Calculated properties

CaZn in Pm-3m, No. 221
functional: r2SCAN meta-GGA
formation enthalpy: -0.22 eV per atom

LaPtPO in P4/nmm, No. 129
functional: HSE06 hybrid DFT
remark: doubtful: it includes the strain energy of another functional's geometry
formation enthalpy: -2.07 eV per atom

AuZn5 in P-62m
functional: RPA@r²SCAN
formation enthalpy: -0.14 eV per atom

Cu3AsCl3 in Pm, No. 6
functional: PET-OMAD-S (machine-learned potential)
formation enthalpy: -0.32 eV per atom

VMoSiC3 in P3m1, No. 156
functional: r2SCAN meta-GGA
formation enthalpy: 0.10 eV per atom

CoRh in Pnma
functional: r2SCAN meta-GGA
formation enthalpy: 0.00 eV per atom

TaCu in R-3m, No. 166
functional: RPA@r²SCAN
remark: doubtful: it includes the strain energy of another functional's geometry
formation enthalpy: 0.30 eV per atom

Ca2Cu2BiSb in P-4m2, No. 115
functional: HSE06 hybrid DFT
formation enthalpy: -0.66 eV per atom

Hf4S2Se5Te in P3m1, No. 156
functional: r²SCAN+D3(BJ)
formation enthalpy: -1.56 eV per atom

Y4SnGeSe2 in P2/m, No. 10
functional: vdW-DF3-opt2
formation enthalpy: -1.41 eV per atom

YTiCu6 in Pmm2
functional: SevenNet-l3i5 (machine-learned potential)
formation enthalpy: -0.14 eV per atom

Sr3Au2Sn3Pb in P1, No. 1, P1 site ordering, fraction of unlike pairs = 50%
functional: PET-OMAD-S (machine-learned potential)
formation enthalpy: -0.64 eV per atom

TiV2SnS8 in P2/m, No. 10
functional: BEEF-vdW
remark: doubtful: it relaxed to a cell whose proportions differ from the given one's by over 8%
formation enthalpy: -0.81 eV per atom

Zr2RuSi3 in P63/mmc
functional: HSE06 hybrid DFT
formation enthalpy: -0.85 eV per atom

Sn8TeO7 in Cm, No. 8
functional: SOGGA
remark: doubtful: it includes the strain energy of another functional's geometry
formation enthalpy: -1.07 eV per atom

Y4HfGe3O14 in R-3m
functional: LAK
remark: doubtful: it includes the strain energy of another functional's geometry
formation enthalpy: -3.19 eV per atom

Sn2SbTeSe3 in C2, No. 5
functional: SevenNet-0 (machine-learned potential)
formation enthalpy: -0.31 eV per atom

TaRhPtZn in I-4m2, No. 119
functional: SCAN
remark: doubtful: it includes the strain energy of another functional's geometry
formation enthalpy: -0.72 eV per atom

Na2TcF6 in P-3m1, No. 164
functional: vdW-DF3-opt2
remark: doubtful: it includes the strain energy of another functional's geometry
formation enthalpy: -2.37 eV per atom

NbAgCu4 in F-43m
functional: PET-OMat-S (machine-learned potential)
formation enthalpy: 0.10 eV per atom

Ni2AuAl4 in R-3m, No. 166
functional: SOGGA
remark: doubtful: it includes the strain energy of another functional's geometry
formation enthalpy: -0.34 eV per atom

TaPt4Se8Te2 in P3m1, No. 156
functional: DFT-LDA
remark: doubtful: it includes the strain energy of another functional's geometry
formation enthalpy: -0.36 eV per atom

KLi2LaI6 in R3
functional: HSE06 hybrid DFT
formation enthalpy: -1.60 eV per atom

VAu in P2_1/m, No. 11
functional: DFT-LDA
formation enthalpy: -0.02 eV per atom